Compound; System; Method; Remark; Result
CH₃CH₂I(ads) → CH₂CH₂I(ads) + H(ads) on Rh(111) at a PF₃ precoverage of 3.0 nm⁻²; surface cell area 1.01 nm²; rev-vdW-DF2; "this method missed its lab check on clean surfaces' barriers; an adsorbed state may be short-lived; further bonds break past the saddle"; reverse E_a relative to isolated adsorbed products 0.51 eV
surface dissociation step C₂H₆* + * → C₂H₅* + H* on Al/Ru-terminated RuAl(110); -; RPBE//rev-vdW-DF2; not checked against measurements; reaction energy relative to isolated adsorbed species, without coadsorbate interactions 0.14 eV